First-principles data

the gas-phase reaction Zr(NHMe)4 → Zr(NHMe)3 + NHMe by a collision-limit estimate on ωB97M(2)//PBE0-D3(BJ) (remark: not checked against measurements) => log10 of an upper bound on the high-pressure rate constant in s⁻¹ (200 °C) -23.4, log10 of an upper bound on the high-pressure rate constant in s⁻¹ (300 °C) -16.0, log10 of an upper bound on the high-pressure rate constant in s⁻¹ (400 °C) -10.8
polar dissociation of an isolated FeCl2(CO)2 molecule to FeCl2(CO)⁻ and CO⁺ by electron impact by B2GP-PLYP-D3(BJ)//ωB97X-D3(BJ) (remark: not checked against measurements; spin-contaminated) => thermochemical threshold energy at 0 K 12.57 eV
Co [Fm-3m], suspended (100)-oriented film, 0.52 nm in thickness,, 3-layer slab at 300 K, current in the [011] direction by RPBE on rescaled PBEsol geometries (remark: not checked against measurements) => ballistic conductance per width (Fermi level shifted by -0.2 eV) 10.1 G₀/nm, ballistic conductance per width (Fermi level shifted by -0.1 eV) 10.3 G₀/nm, ballistic conductance per width (Fermi level shifted by +0.1 eV) 12.2 G₀/nm, ballistic conductance per width (Fermi level shifted by +0.2 eV) 11.3 G₀/nm
cleavage of the Si–Si bond in the Si cluster model Si(OH)3-SiH3 by aqueous HF2⁻, plus 6 explicit H2O, etchant conc. 1 M, proceeding associatively by r²SCAN-D4/SMD//B3LYP-D4 (remark: this method missed its lab check; the change with temperature is unreliable) => log10 of the Eyring rate per bond in s⁻¹ (80 °C, 1 mol/L of etchant) 2.6
amorphous SiO2 with 4.1 OH per nm², reaction O-H* + (O)2Si(SiCl3)Cl* → (O)3Si(SiCl3)* + HCl (later ligand exchange; following O-H* + Si2Cl6 → O-Si(SiCl3)Cl2* + HCl and then O-H* + O-Si(SiCl3)Cl2* → (O)2Si(SiCl3)Cl* + HCl; the grafted Si is bonded to two O of the surface; SiCl3 = trichlorosilyl), 1.45 nm² cell by r²SCAN+rVV10 (remark: may be largely strain; one patch of a glass that a learned potential made) => zero-point correction to the reaction energy (to the separated products) -0.14 eV
acid–base equilibrium [AlCl(H2O)5]²⁺ ⇌ H⁺ + [AlCl(OH)(H2O)4]⁺ in aqueous medium by r²SCAN-D4/SMD//B3LYP-D4 with 12 explicit outer waters (remark: the same calculation in ωB97M-V/SMD missed its lab check; the method's mean absolute error on like measurements is 2.6 log units) => pKa at 25 °C 2.5
a vacancy of W in amorphous Ni55W45, mean over sites by PBEsol on r²SCAN geometries (remark: not checked against measurements; a learned potential made the glass; only 1 site gave a value; sites were chosen for an easy hop of the host's atom) => barrier for a neighbouring W atom to hop in 0.93 eV
amorphous In-Ga-Zn oxide (In:Ga:Zn = 10:1:1), O atom (neighbours Zn at 1.99 Å (which has 5 O), In at 2.00 Å (5 O), In at 2.05 Å (5 O)), defect-free, quenched sample 2 by r²SCAN ΔSCF (remark: not checked against measurements; a learned potential made the glass) => core-level O 1s binding-energy shift (relative to its element's mean in the defect-free film) -0.18 eV
an extra Li atom in amorphous La2Si2O7, charge +1, mean over cells by r2SCAN (remark: a learned potential made the glass) => Bader charge of Li (at the transition state of migration) 0.90 e, net spin moment (at the transition state of migration) 0 μB, distance from Li to its nearest atom (at the transition state of migration) 1.81 Å, strain energy of the glass (at the transition state of migration) 0.80 eV
SrF2(111), reaction Sr(acac)* + F* + Sn(acac)2(g) → Sr(acac)2* + SnF(acac)(g) at a top Sr atom (originally bonded to 7 F), 1.29 nm² surface cell by rev-vdW-DF2//r²SCAN+rVV10 (remark: not checked against measurements; crowded by its periodic images) => reaction energy of the ligand's uptake 0.12 eV
InGaZnO4 [P2/m], cobalt-on-gallium substitution (Co_Ga), ordered-cation model, N↑ − N↓ equivalent to 4 μB at q = 0 and 3 μB at q = -1 by HISS (remark: such values missed their lab check) => relaxation energy (charge 0, from the geometry of charge -1) 1.17 eV, Huang Rhys factor (charge 0, from the geometry of charge -1) 27, effective phonon energy (charge 0, along the 0/-1 configuration coordinate) 39 meV, relaxation energy (charge -1, from the geometry of charge 0) 1.16 eV, Huang Rhys factor (charge -1, from the geometry of charge 0) 29, effective phonon energy (charge -1, along the 0/-1 configuration coordinate) 36 meV
Pt grown pseudomorphically on Ir(110) by rev-vdW-DF2 (remark: the same calculation in r2SCAN+rVV10 missed its lab check on wetting) => energy per atom to add monolayer 1 from the unstrained bulk metal (negative if it wets) -0.53 eV, energy per atom to add monolayer 2 from the unstrained bulk metal -0.10 eV, energy per atom to add monolayer 3 from the unstrained bulk metal 0.09 eV, change in surface energy from the first monolayer, against the bulk metal -0.81 J/m², energy per atom to bury the first monolayer under the substrate's top layer 0.75 eV